Computed values

crystal  system  theory  remark  result
freestanding Hf$_{0.5}$Zr$_{0.5}$O$_{2}$ membrane with (101) faces and 8 cation layers, derived from the polar oIII polymorph (Pca2_1)  polar axis along c, alternating Hf/Zr layers, 3 extra O per 37 Å² on each face, bound as peroxide  one-shot HSE06 on r²SCAN+rVV10 orbitals and geometries  not checked against measurements; the k-mesh can miss a band edge  bulk-referenced electron affinity (positive polarization face) 2.22 eV; electron affinity from the bulk CBM at the negative polar surface 4.13 eV
m-ZrO$_{2}$ (011) slab in vacuum (P21/c, 8 cation layers)  top and bottom surfaces each with 1 × (3 O exchanged for 2 N) per 38 Å² cell  HSE06 on r²SCAN+rVV10 geometries  not checked against measurements; the k-mesh can miss a band edge  electron affinity (EA) based on the bulk conduction band edge, averaged over the top and bottom surfaces 0.66 eV